PBEsol at r2SCAN's lattice run on monoclinic HfO2 in P21/c, Mg on Hf's site next to Si on Hf's site, charge -2, C1 symmetry, local vibrational mode: the highest of 2, mainly a stretch of O-Si (remark: its lab check passed, but had no case like this) finished: harmonic wavenumber = 880 cm-1
ωB97M-V//r2SCAN+rVV10 run on amorphous-phase Al2O3, θ(F) = 7.2 nm⁻², reaction Al(C2H5)3* → Al vacancy + Al(C2H5)3(g) at a top Al atom (originally bonded to 2 O and 2 F), A = 1.11 nm² per surface cell (remark: not checked against measurements; a state may be metastable; one patch of a glass that a learned potential made; the surface is metastable, as it has a lower form) finished: desorption energy of the etch product = 1.57 eV
r2SCAN+rVV10 run on hydroxylated (101) face of α-cristobalite SiO2 with 4.9 OH nm⁻² present as single silanols, band of the Si-O stretch of O bonded to two Si (mixed with the O-Si stretch of SiH3 bonded to O; one mode per cell) at the reacting site before the step O-SiH3* + H2O → O-SiH2(OH)* + H2 (earlier: SiH3(NiPr2) binds at O-H and loses NiPr2 as HNiPr2), A_cell = 1.6 nm² finished: mean length of the stretching bonds = 1.607 Å, Cartesian force constant between the bond's two atoms (along the bond) = 27.5 eV/Å², share of the named motion in the band = 44 %
r2SCAN meta-GGA run on low-density amorphous InGaZnO4 (5.53 g/cm³), O atom (bonded to 2 In, 1 Ga and 1 Zn; 3.11 Å from the defect) at an O vacancy (charge +2; the missing O was bonded to 2 In and 2 Zn; nearest metals In at 2.0 Å, Zn at 2.5 Å, In at 2.6 Å, Zn at 3.1 Å and Zn at 3.3 Å) (remark: such values missed their lab check; a learned potential made the glass; includes a lasting rearrangement of the glass) finished: quadrupole coupling C_Q of ¹⁷O = -3.26 MHz, field-gradient asymmetry η = 0.63
HSE06-D3(BJ)//r2SCAN+rVV10 with a CCSD(T) cluster correction run on silicon (100)-(2×1) with a single hydrogen on each dimer atom, etch step H(g) → H (on the site's own Si), with the surface's Ge-Si parted (the first reaction of H• near the Si-Si back bond of (*Ge)(*Si)(*SiH)SiH; Ge in place of one of the site's Si neighbours), A = 1.18 nm² per surface cell (remark: not checked against measurements) finished: reaction energy (from the separated reactants to the product) = -1.04 eV
rev-vdW-DF2 run on N in place of one Ru atom 4.2 Å below the Ru(0001) surface, N relaxes off the site finished: height of N above the clean surface's top atoms = -5.10 Å, displacement of N from the lattice site = 1.74 Å, distance from N to the nearest Ru = 1.97 Å, Bader charge of N = -0.94 e, largest displacement of a host atom = 0.13 Å
r2SCAN+rVV10 run on GaCl3 adsorbed on bare TiN(100), coverage 0.86 per nm², intact (remark: partly dissociated, with a bond stretched by over 18%; at best metastable, as a reacted form is lower in r2SCAN+rVV10) finished: net Bader charge on the adsorbate = -1.36 e, work function change on adsorption = 1.60 eV
transition-state theory on rev-vdW-DF2//r2SCAN+rVV10 run on pristine Mo(110), reaction MoCl5 → MoCl4* + Cl* at a full inhibitor layer of bis(dimethylamino)dimethylsilane (bound by SiMe2(NMe2)2 → SiC6H17N2* + ½ H2; 2.0 per nm²), less one molecule per cell,, A = 1.54 nm², P = 10 Pa (remark: not checked against measurements; an upper limit; with estimated vibrations) finished: log10 of the reaction probability per collision (400 °C) = 0.0
r2SCAN meta-GGA run on hexagonal Os in P6_3/mmc, Si replacing Os at the I2 fault, (0001) plane, finished: Bader charge of Si (on the site nearest the fault plane) = 0.50 e, distance from Si to its nearest atom (on the site nearest the fault plane) = 2.705 Å, Bader charge of Si (far from the fault) = 0.61 e, distance from Si to its nearest atom (far from the fault) = 2.669 Å, relaxation volume (far from the fault) = -1.1 Å³
r2SCAN+rVV10 run on Ir(111), with a quarter layer of O in fcc hollows (2×2), surface Ir atom (bonded to 9 Ir, and to P of the adsorbate; 1.1 Å below the adsorbate-free surface's top heavy atom) beside intact adsorbed PH3, coverage 0.98 per nm² (remark: at best metastable, as a reacted form is lower) finished: shortest bond length Ir-Ir = 2.73 Å, longest bond length Ir-Ir = 2.78 Å, bond length Ir-P (to the adsorbate) = 2.24 Å
HSE06 (relaxed in HSE06) run on STHs (O-O peroxide defect, q = +2) in a-In-Ga-O (In/Ga = 3/1), location: within a few Å of O (VBM site), original bonds: In 2.05 Å, In 2.14 Å, In 2.19 Å, Fermi level: CBM, reference: defect-free film (remark: a learned potential made the glass; not checked against measurements, and a related check on crystals missed; one site in one model) finished: formation energy (charge +2) = 2.12 eV
r2SCAN+rVV10 run on amorphous Si3N4 with 4.3 NH2 and 4.3 NH per nm², reaction N-H* + HfCp(NMe2)3 → N-Hf(C5H5)(NMe2)2* + HNMe2 (HfCp(NMe2)3 = (cyclopentadienyl)tris(dimethylamido)hafnium) at a full inhibitor layer of acetylacetone (enol) (bound by Hacac + NH2* → C5H7O2* + NH3; 3.4 per nm²), 1.16 nm² cell (remark: not checked against measurements; from a constrained structure, not a true saddle; its edge-sharing tetrahedra may be unusually reactive; one patch of a glass that a learned potential made; the slab has a lower form) finished: transition-state energy (relative to the separated reactants) = 7.15 eV, activation barrier (from the adsorbed state) = 7.85 eV, shift of the transition-state energy by the inhibitor (inhibited less uninhibited surface, each at its best site) = 7.63 eV